formula; symmetry; case; functional; remark; result
rhombohedral La4Sn3; R-3; -; HSE06; -; mean density of states in a window of roughly ±0.4 eV centred on EF 0.450 states/eV per atom
monoclinic Ti2V4MoWGe4; Cm; lattice fixed to that of Ti2V4MoWSi4; BEEF-vdW; -; theoretical electronic band gap 0.00 eV
cubic Ba2RuHgO6; Fm-3m; -; r2SCAN; -; volume per atom 14.8 Å3/atom
rhombohedral RbGeCl3 (rubidium germanium chloride); R-3; -; MS2; doubtful: it includes the strain energy of another functional's geometry; heat of formation -1.38 eV atom⁻¹
Ba8Sn3GeP8; P1; -2.4% biaxial strain in the (001) plane; HSE06; -; theoretical direct gap Eg,dir 0.820 eV
Nb5Se4; I4/m; -; MACE-MPA-0 (machine-learned potential); -; volume per atom 19.0 Å3/atom
monoclinic CoNi2; C2/m; uniaxial strain ε = -1% along [010]; PBEsol+DMFT; -; "maximum dynamically screened moment of a d shell in the paramagnetic state 1.058 μ_B; largest instantaneous d-shell magnetic moment 1.684 μ_B; quasiparticle mass enhancement 2.437"
trigonal InGa3N3Sb; P3m1; -; LDA; -; volume per atom 16.1 Å3/atom
orthorhombic Pt6GeSi2; Fmmm; (001) in-plane biaxial strain of +0.8%; rSCAN; -; mean density of states in a window of roughly ±0.2 eV centred on EF 0.247 states/eV per atom
orthorhombic AgCuS (silver copper sulfide); Cmcm; -; SevenNet-0 (machine-learned potential); -; softest optical mode frequency at q = 0 (negative if unstable) 33.58 cm⁻¹
tetragonal ThRhAs; P-42m; -; r2SCAN; -; volume per atom 23.3 Å3/atom
monoclinic IrAuS4; P2/m; (001) in-plane biaxial strain of +1.5%; r2SCAN; doubtful; hole effective mass mh* harmonically averaged over directions 0.704 m_0
orthorhombic K6O2ClBr; Cmmm; -; r2SCAN; -; volume per atom 27.4 Å3/atom
Mg3TeSe2; Immm; -; RS-DDH; -; theoretical direct gap Eg,dir 1.623 eV
orthorhombic Cd8SeTe7; Pmm2; lattice fixed to that of Hg8SeTe7; HISS; -; theoretical electronic band gap 1.78 eV
Mg2Zn3S3Te2; R3m; -; PBEsol; -; volume per atom 24.0 Å3/atom
monoclinic K2S5 (potassium pentasulfide); C2/m; -; PBEsol; without LO-TO splitting; maximum zone-center phonon frequency (no LO-TO splitting) 485 cm⁻¹
α-tetrafluoromethane; -; under 3 GPa pressure; PBEsol+D3(BJ); -; conduction-band effective mass 1.26 m_0
trigonal FePb2C6As6; P-31m; -; mBEEF; doubtful: it includes the strain energy of another functional's geometry; heat of formation 1.18 eV atom⁻¹
tetragonal Ta5VCr2; I4/mmm; (110) in-plane biaxial strain of +1.5%; HSE06; -; theoretical electronic band gap 0.00 eV
triclinic Cs2CdPbO4; P1; -; PBEsol; -; relative energy E_rel (reference: P2/m ordering) 7.047 meV atom⁻¹
orthorhombic Hf3ZrSe8; Pmmm; -; MACE-MPA-0 (machine-learned potential); doubtful: it relaxed to a cell whose proportions differ from the given one's by over 8%; heat of formation -1.01 eV atom⁻¹
monoclinic C4H3BrN2; P21/c; -; r²SCAN+D3(BJ); without LO-TO splitting; maximum zone-center phonon frequency (no LO-TO splitting) 3168 cm⁻¹
stannite-type copper manganese tin sulfide; -; uniaxial strain ε = -1% along [001]; MACE-MPA-0 (machine-learned potential); -; volume per atom 20.6 Å3/atom